With r²SCAN+rVV10, we obtain for wurtzite-type GaN with magnesium substituted on 16.7% and silicon on 16.7% of the cation sites ((0001) layer biaxially strained by +2%, one Ga$_{32}$Mg$_{8}$Si$_{8}$N$_{48}$ quasirandom cell, no configurational averaging) an effective coordination number of N of 3.6 and a mean bond length of N of 1.921 Å.

Calculations on the reaction OH* + toluidine → C7H8N* + H2O (toluidine = p-toluidine) on amorphous SiO$_{2}$ surface bearing 4.1 OH groups per nm² (1.45 nm² supercell, gas pressure 10 Pa) with transition-state theory on HSE06-D3(BJ)//r²SCAN+rVV10 (remark: r2SCAN+rVV10 missed its lab check on sticking probabilities; one patch of a glass that a learned potential made; the slab has a lower form) yield a Arrhenius activation energy of the reaction from the adsorbed state (250 °C) of 1.67 eV, a log10 of the rate constant of the reaction from the adsorbed state in s⁻¹ (250 °C) of -4.0, a log10 of the reverse rate constant in s⁻¹ (250 °C) of 1.6 and a log10 of the reaction probability per collision (250 °C) of -11.2.

Calculations on the aqueous cleavage of the Si-O bond of Si(OH)2-O in the ring Si(OH)2O(SiH2O)4 (a cluster model of SiO2) by H3PO4 (extra explicit waters: 3, etchant: 1 M, mechanism: associative) with LC-ωPBE-D3(BJ)/SMD//B3LYP-D4 (remark: this method missed its lab check; in ωB97M-V/SMD it lies below a neighboring minimum, so is no barrier from that side) yield a Gibbs energy of the first transition state relative to the separated reactants (Si-O forms, 25 °C) of 46.6 kJ/mol.

Calculations on monoclinic (P21/c) ZrO2 with Sr on 3.12% of the cation sites and compensating vacancies on 1.56% of the O sites (clamped to the polar phase's (001) plane at -2% biaxial strain, in its own lowest orientation, one quasi-random Zr31SrO63 cell) with PBEsol (remark: not checked against measurements) yield an energy relative to the polar Pca21 film of -27.6 meV per formula unit.

With r2SCAN, we obtain for a F–N defect pair ($\mathrm{F_{O}}$–$\mathrm{N_{i}}$) in monoclinic hafnium(IV) oxide (charge 0, at a 3-fold site of O, C1 symmetry, local vibrational mode: the only one, mainly a stretch of O-N) (remark: its lab check passed, but had no case like this) an isotope shift of the harmonic wavenumber (¹⁵N in place of ¹⁴N at the defect's N) of -17.7 cm-1 and an isotope shift of the harmonic wavenumber (¹⁸O in place of ¹⁶O at an O 1.50 Å from the defect's N) of -15.5 cm-1.

Calculations on MnP-type cobalt monophosphide with r²SCAN+rVV10//rev-vdW-DF2 (remark: not checked against measurements) yield an energy of formation (from solid Co and black phosphorus) of -0.54 eV/atom.

Calculations on PtO$_{2}$(ads) on Pt(111) with rev-vdW-DF2 yield a shortest bond from adsorbate Pt to surface Pt of 2.61 Å, a shortest bond from adsorbate O to surface Pt of 1.98 Å and a longest Pt-O bond length within the adsorbate of 1.89 Å.

Calculations on the reaction Si-H + NH3 → Si-NH2 + H2 of one molecule with one Si-H bond in hydrogenated amorphous SiCN with 39 atomic percent hydrogen (simulated as Si$_{36}$N$_{22}$C$_{28}$H$_{54}$) (cleavage of one 1.49 Å bond chosen for a low-lying transition state, between an attacked Si bonded to 1 H, 1 N and 2 C and a leaving H bonded to 1 Si) with r²SCAN on r²SCAN+rVV10 geometries (remark: barely checked against measurements; the glass is a bond-switching model; probably about 0.2 eV too low, to judge by coupled cluster on molecules; the highest of 2 saddles) yield a transition-state energy (relative to the free gas and the empty glass) of 1.31 eV and an activation barrier (from the molecule's lowest state beside the bond) of 1.69 eV.

With r²SCAN+rVV10, we obtain for AlN(10-10), with one NH2 on each top Al and one H on each top N, after adsorbing 1.1 HF per nm² (0.93 nm² cell) a mean Bader charge (added F bonded to 1 Al) of -0.90 e and a mean F-Al bond length (added F bonded to 1 Al) of 1.693 Å.

With ωB97X-D3(BJ), we obtain for gaseous SiMe2F⁻ (singlet, anion of: fluorodimethylsilicon) a zero-point energy of 2.017 eV.

With r²SCAN+rVV10 on rescaled rev-vdW-DF2 geometries, we obtain for Hf in place of one Si atom 0.6 Å below the Ni-terminated δ-Ni2Si(100) surface (axes b < a < c) (remark: the same calculation in rev-vdW-DF2 missed its lab check on pure metals; reference state: metastable, as a structure with a displaced host atom lies lower) a segregation energy (from the like site 3.5 Å deep, negative if this site is favored) of -0.03 eV.

With ωB97M-V//PBE0-D3(BJ), we obtain for the gas-phase reaction FeCl2 → FeCl + Cl (remark: unsure, as CCSD(T) disagrees; spin-contaminated; a ground state's spin is unsure) a bond dissociation enthalpy at 298 K of 454.5 kJ/mol, a Gibbs energy of reaction at 298 K and 1 bar of 418 kJ/mol, a Gibbs energy of reaction at 500 K and 1 bar of 391 kJ/mol and a Gibbs energy of reaction at 700 K and 1 bar of 365 kJ/mol.